{"formula": "Si2N2O", "sg": "Imm2", "xc": "PBEsol", "lowest ω_opt(Γ) (< 0 if imaginary) [1/cm]": 160.1, "average electronic part of the relative permittivity": 3.373, "isotropically averaged refractive index n(λ → ∞)": 1.837, "expt.": "Si2N2O (sinoite, Cmc21): refractive index = 1.74 (at 589 nm, least principal value)"}
{"formula": "LuOBiS2", "sg": "P4/nmm", "case": "on the lattice of LaOBiS2", "xc": "PBE+D3(BJ)", "mean nearest-neighbour distance [Å]": 2.490, "⟨d_NN⟩ (Lu site, 4-fold coordination) [Å]": 2.260}